First-principles data

## Ba6AmO8 in Fm-3m
r2SCAN shifted to the HSE06 gap results
refractive index in the long-wavelength limit: 1.89
high-frequency dielectric constant: 3.55
RI at 589 nm: 1.95
direct absorption edge (α = 1 μm⁻¹): 2.58 eV
calculated absorption threshold measured from the band-gap energy: 0.13 eV
direct absorption edge (α = 10 μm⁻¹): 5.33 eV

## Zr4IrAu in P4/mmm
r²SCAN results
interband imaginary permittivity ε″ at 3 eV: 13
interband imaginary permittivity ε″ at 5 eV: 10

## tetragonal La₆InSn in P4/mmm, no. 123
r²SCAN results
net magnetic moment μ: 0.2 Bohr magnetons per atom

## monoclinic EuNbO₄ in C2/c, no. 15
r²SCAN results
stiffness coefficient c46: 0.3 GPa

## orthorhombic NaAg₃F₄ in Pmmn, no. 59
r2SCAN shifted to the HSE06 gap results
RI at 589 nm (along a): 1.78
index of refraction along b at a wavelength of 589 nm: 1.77
nc(589 nm): 1.73

## HgV4Te8 in F-43m
HSE results
calculated minimum vertical gap between the valence and conduction bands: 0.22 eV

## orthorhombic Eu₃In₂P₄ in Pnnm, no. 58
r2SCAN+rVV10 results
stiffness coefficient c11: 67.7 GPa
stiffness coefficient c12: 29.3 GPa
stiffness coefficient c13: 34.2 GPa
stiffness coefficient c22: 107 GPa
stiffness coefficient c23: 44.1 GPa
stiffness coefficient c33: 113 GPa

## cubic MnRh₅Se₈ in F-43m, no. 216
HSE results
calculated minimum vertical gap between the valence and conduction bands: 0.86 eV

## monoclinic Sr₂BiCrO₆ in C2/m, no. 12
r2SCAN+U results
K0: 150 GPa

## orthorhombic MgFe₂Al₁₀ in Cmcm, no. 63
r²SCAN results
Bader partial charge averaged over Mg sites: 1.61 e
Bader partial charge averaged over Fe sites: -3.84 e
Bader partial charge averaged over Al sites: 0.61 e

## Na6O(SeO4)2 in Fm-3m
r²SCAN results
Bader partial charge averaged over Na sites: 0.88 e
Bader partial charge averaged over Se sites: 2.96 e
Bader partial charge averaged over O sites: -1.24 e

## trigonal UHfSnS₆ in P-31c, no. 163
r2SCAN+rVV10 results
volume: 24 Å^3/atom